DFT results

Crystal  Symmetry  Method  Shear modulus G [GPa]  Modulus of elasticity [GPa]
Ba2InSb3Te  Cm, No. 8  r2SCAN meta-GGA  21  53
Cd2MgP2  P-3m1, No. 164  r2SCAN meta-GGA  23  62
Br5Ca4Sb  C2/m, No. 12  r2SCAN+rVV10  13  34
SSe5  C2, No. 5  r2SCAN meta-GGA  7  18